AsHgSbSn (Cc, monoclinic) | r²SCAN+rVV10 | total magnetic moment per atom: 0.00 Bohr magnetons per atom
Ag₇Cd₄LiSe₈Si₄Te₈ (P1, triclinic) | r²SCAN+rVV10 | total magnetic moment per atom: 0.00 Bohr magnetons per atom
AgCuZn₂ (P4/mmm, tetragonal) | r2SCAN | total magnetic moment per atom: 0.00 Bohr magnetons per atom
In₃₂NP₃₁ (P4̄3m, cubic) | r²SCAN+rVV10 | total magnetic moment per atom: 0.00 Bohr magnetons per atom
GaSi₂₄Ta₁₁ (C2, monoclinic) | r2SCAN | total magnetic moment per atom: 0.00 Bohr magnetons per atom
Ba₃CuZn₃ (Imm2, orthorhombic) | r²SCAN+rVV10 | total magnetic moment per atom: 0.00 Bohr magnetons per atom
Mg₃O₄Zn (R3̄m, rhombohedral) | r2SCAN | total magnetic moment per atom: 0.00 Bohr magnetons per atom
Ba₁₅CrP₄₈ (P1, triclinic) | r²SCAN+rVV10 (remark: the magnetic order is undecided) | total magnetic moment per atom: 0.06 Bohr magnetons per atom